r²SCAN run on ordered MgS0.25Se0.5Te0.25 (Fmm2, No. 42) finished: atomic volume = 26.9 Å³ per atom
HSE run on Cu3Pt2Ni (Pmmm, No. 47) finished: calculated energy gap = 0.00 eV
GGA-PBEsol run on RuAsSe (P21), +3% biaxial strain in the (001) plane finished: atomic volume = 18.1 Å³ per atom
HSE run on LiInO2 (P63/mmc, No. 194), on the lattice of YLiO2 finished: electron effective mass = 0.32 mₑ